| Formula | Space group | System | Theory | Remark | Result |
|---|---|---|---|---|---|
| C | Fd-3m | Be on C's site next to interstitial H, in its lowest form at each charge | hybrid DFT (HSE06) | - | relaxation volume in charge state 0 6.2 Å^3; min. slope of formation energy vs. (001) biaxial tensile strain across orientational variants of the defect, charge 0 -336 meV/%; (dE_f/dε_∥)_max over orientations, (001) biaxial strain, tension positive, q = 0 -282 meV/%; lowest slope of formation energy vs. tensile strain among defect orientations, uniaxial stress along [110], charge 0 -205 meV/%; strain derivative of the defect formation energy for uniaxial stress along [110] (tensile strain positive), charge state 0, maximum over defect orientations -87 meV/% |
| amorphous oxide of In and Ga in the atomic ratio 1:2 | - | O atom (neighbours Ga at 1.91 Å (which has 4 O), Ga at 1.95 Å (4 O), In at 2.15 Å (5 O); 1.7 Å from the defect) at an O vacancy (charge +2; the missing O was bonded to 1 In and 2 Ga; nearest metals Ga at 1.8 Å, In at 2.1 Å, Ga at 2.6 Å, Ga at 3.2 Å and In at 3.3 Å), 1 eV broadening, energies calibrated against the measured ZnO peak | r²SCAN with half a core hole | such values missed their lab check; a learned potential made the glass; includes a lasting rearrangement of the glass | O K-edge onset energy (σ = 0.25 Mb) 532.10 eV; O K-edge XAS centroid (528–548 eV) 538.73 eV; oxygen K-edge absorption peak energy (1st of 3 peaks) 534.5 eV; O K-edge photoabsorption peak location (no. 2 of 3) 537.8 eV; O K-edge absorption peak energy (3rd of 3 peaks) 542.7 eV |
| HfO$_2$/SiO$_2$ on (001) Si$_{0.5}$Ge$_{0.5}$ coherently strained to silicon | - | O atom (bonded to 2 Si at 1.65 to 1.66 Å with an angle of 139°; 2.6 Å from the defect's centre; 2.9 Å into the amorphous SiO2 from the Si0.5Ge0.5/SiO2 interface at the channel's upper face) at an O vacancy (charge 0; 2.3 Å into the amorphous SiO2 from the Si0.5Ge0.5/SiO2 interface at the channel's upper face) in a stack | hybrid DFT (HSE06) | one small model of the interface; the alloy is an ordered stand-in | ground-state IAO charge of O -0.91 e |
| gaseous BMe2Ph⁺ | - | doublet, cation of: dimethyl(phenyl)borane | ωB97X-D3(BJ) | - | Hirshfeld charge on B 0.22 e; Hirshfeld charge q(CH3) of each methyl ligand 0.04 e; summed Hirshfeld atomic charges of the phenyl ligand 0.70 e; integrated spin density on the B atom (Hirshfeld partitioning) 0.03; Hirshfeld spin population on each methyl ligand 0.04; Hirshfeld group spin population of the phenyl fragment 0.90 |
| [Ru(C$_3$H$_2$O$_4$)$_2$(OH)(H$_2$O)]2− in water | - | octahedral, doublet, ligand bound by 4 carboxyl O; ligand, in any protonation state: malonate | ωB97M-V/SMD//B3LYP-D4 with no outer waters | - | IAO partial charge of Ru 1.30 e; mean intrinsic atomic orbital charge per malonate ligand -1.46 e; IAO-derived charge of the aquo ligand 0.17 e; q$_{IAO}$(OH ligand) -0.56 e; charge of the most positive hydrogen atom in the intrinsic atomic orbital basis 0.435 e; unpaired spin population on the Ru atom 0.87 |
| O vacancy near the interface of amorphous SiO$_2$ on one-layer MoS$_2$ | - | distance to interface 2 = 6.5 Å, in a-SiO$_2$, Si coordination number 2 | HSE06+D3(BJ) | one site in one model; one charge is only metastable; a nearby site is lower; a lower state of another sort isn't counted; not converged with the cell's size; this method missed its lab check; includes rebonding | ΔQ = (Σ m$_i$ ΔR_i²)^½ between charge states +1 and 0 17.1 amu^½ Å |
| hafnium metal | P6$_3$/mmc, No. 194 | substitutional iron | DFT (r2SCAN) | not checked against measurements | E$_{sol}$(Fe) vs. bulk Fe 0.99 eV |
| cubic Y2O3 | Ia-3 | interstitial H, net spin 1 μB at charge 0 and 0 μB at charge -1, in a metastable form at charge 0 | HISS | one charge is never the lowest (negative U); the host also self-traps holes; such values missed their lab check | vertical photoluminescence energy for hole capture at charge -1 0.82 eV; vertical optical ionization energy, hole to the valence band, initial charge state 0 3.99 eV |
| trimolybdenum silicide | Pm$\bar{3}$n, No. 223 | vacancy-assisted germanium migration, Mo sublattice, paired with V_Mo, rich limits at the elemental references or the onset of spontaneous vacancy formation, other compounds not considered | optB86b-vdW on r²SCAN geometries | the same calculation in r2SCAN missed its lab check; an upper bound; diffusion in real samples may be far faster | diffusion activation energy at the equilibrium vacancy concentration under Mo-rich conditions 3.69 eV; diffusion activation energy at the equilibrium vacancy concentration under Si-rich conditions 3.29 eV |
| the reaction Ru(CH3C(O)CHC(CH2)O)(acac)(CO)2* → Ru(acac)(CO)2* + CH3C(O)CHC(CH2)O* on Al/Ru-terminated RuAl(110) | - | acac: acetylacetonate | rev-vdW-DF2 | this method missed its lab check; the barrier may be far too high, as the path may not begin at the reactant's lowest pose | transition-state energy relative to the adsorbed reactant 0.62 eV |
| Si–Si bond-breaking reaction of NH$_4$⁺/F⁻ with Si(SiH$_3$)$_2$F-SiH$_3$, a cluster model for silicon, in water | - | 3 additional explicit water molecules, 1 M preassociated etchant, associative pathway | PBE0-D3(BJ)/SMD//B3LYP-D4 | this method missed its lab check | ΔG(separated reactants → reactant complex) at 25 °C 11.8 kJ/mol; ΔG of TS1 for Si-F bond formation at 25 °C with respect to the separate reactants 57.4 kJ/mol; Gibbs free energy of the first intermediate (adduct) relative to the separated reactants at 25 °C 11.3 kJ/mol; relative Gibbs energy ΔG of INT2 (bond cleaved, incoming group bound to the central atom, 25 °C, separated reactants as zero) 84.9 kJ/mol; Gibbs free energy change from the separate reactants to transition state 3 (forming the Si–O bond and transferring H) at 25 °C 88.4 kJ/mol; Gibbs free energy of the product complex relative to the separated reactants at 25 °C -56.5 kJ/mol |
| a rearranged form of amorphous Al2O3 with OH, after adsorbing 0.9 HCl per nm² | - | 1.11 nm² cell | r²SCAN+rVV10 | a rebuilt layer, which a real surface needn't reach; from a provisional projection; one patch of a glass that a learned potential made | baseline mean ICOHP per surviving O–Al back bond, prior to modification, surface O that goes on to bond 1 added H -4.74 eV |